DFT results

With RPBE//rev-vdW-DF2, we obtain for cyclo[C(CH2CH2)CH(O)CHCHCHCH](ads) on Ru(10-15) (remark: the same calculation in rev-vdW-DF2 missed its lab check) a formation energy taking CH4(g), H2O(g) and H2(g) as reference states of 9.25 eV.
Calculations on a Ti atom (in C9H21O3Ti; bonded to 3 O, and to 3 O of the surface) of the adsorbed product of the step O-H* + Ti(OiPr)4 → O-Ti(OiPr)3* + iPrOH on hydroxylated α-Al2O3(0001), with 15.3 bridging OH per nm² (coverage 0.73 per nm²) with r2SCAN ΔSCF on r2SCAN+rVV10 geometries (remark: its lab check passed, but had no case like this; its calibration, in a metal, may not carry over; the product may have lower forms; less sure for a transition metal in a compound) yield a Ti 2p3/2 binding energy (referenced to the vacuum level of the adsorbate-free surface, calibrated to one measured line) of 461.33 eV.
Calculations on the gas-phase dissociative ionization e⁻ + AlMe2(SH) → AlMe(SH)⁺ + CH3 + 2 e⁻ with B2GP-PLYP-D3(BJ)//ωB97X-D3(BJ) (remark: not checked against measurements) yield a thermochemical threshold E_th(0 K) of 10.08 eV.
With B2GP-PLYP-D3(BJ)//ωB97X-D3(BJ), we obtain for the gas-phase dissociative electron attachment e⁻ + IrI2 → IrI⁻ + I (remark: not checked against measurements; includes a large, rough spin-orbit shift; a ground state's spin is unsure) a thermochemical threshold E_th(0 K) of 0.87 eV.
Calculations on the reaction SiH4(g) → SiH3* + H* (dissociative adsorption; SiH3 goes to the Ge atom and H to the Si atom) at the two atoms of one dimer (bare Si and bare Ge) on clean (2×1)-reconstructed Si0.75Ge0.25(001) under −1.0% epitaxial strain, matched to Si (surface supercell of 2.36 nm²) with transition-state theory on rev-vdW-DF2//r2SCAN+rVV10 (remark: r2SCAN+rVV10 missed its lab check on barriers; one random arrangement of the alloy) yield a base-10 logarithm of the per-site rate (s⁻¹, per free site) of barrier crossing from the gas at 1 Torr and 400 °C of 1.7, a base-10 logarithm of the per-site rate (s⁻¹, per free site) of barrier crossing from the gas at 1 Torr and 600 °C of 2.0, a base-10 logarithm of the per-site rate (s⁻¹, per free site) of barrier crossing from the gas at 1 Torr and 800 °C of 2.3, a base-10 logarithm of the per-site rate (s⁻¹, per free site) of barrier crossing from the gas at 1 Torr and 1000 °C of 2.5, a log10 of the surface reaction rate constant in s⁻¹, starting from the adsorbed state, at 400 °C of 8.9 and a log10 of the surface reaction rate constant in s⁻¹, starting from the adsorbed state, at 600 °C of 9.7.
Calculations on a C atom (in CH3In; bonded to 3 H and In) of the adsorbed product of the step O-H* + O-InMe2* → (O)2InMe* + CH4 (earlier: InMe3 binds at O-H and loses Me as CH4) on amorphous SiO2 surface with OH at an areal density of 4.1 nm⁻² (coverage = 0.69/nm2) with PBEsol ΔSCF on r2SCAN+rVV10 geometries (remark: its lab check passed, but had no case like this; one small patch, and a learned potential made the glass; the surface is metastable, as it has a lower form; the product may have lower forms) yield a C 1s binding energy (referenced to the vacuum level of the adsorbate-free surface, calibrated to one measured line) of 290.59 eV.
Calculations on bond scission in adsorbed NHNH to give 2 NH* on Mo(321) with optB88-vdW//rev-vdW-DF2 (remark: the same calculation in rev-vdW-DF2 missed its lab check) yield a forward activation barrier from the adsorbed reactant of 0.16 eV and a TS energy vs. gas-phase reactant of -3.38 eV.
With ωB97M-V//ωB97X-D3(BJ), we obtain for gaseous WOF4(NHMe2) (name: (dimethylamine)tetrafluorooxotungsten) (remark: not checked against measurements) a first vertical ionization energy of 11.12 eV, an adiabatic ionisation energy (cation relaxes to weakly associated fragments) of 9.11 eV, an electron affinity at the fixed neutral geometry of 1.28 eV, an EA_ad of 1.88 eV and an anion VDE of 2.54 eV.